Formula	Symmetry	Theory	Optimally tuned short-range exact-exchange fraction [%]	Position variance ⟨r²⟩ − ⟨r⟩² of the tuning Wannier function [Å²]
PdK2As2	Cmcm, No. 63	an optimally tuned hybrid (PBE-based)	19.6	3.52
double perovskite YBa2SbO6	-	an optimally tuned hybrid (PBE-based)	25.0	1.27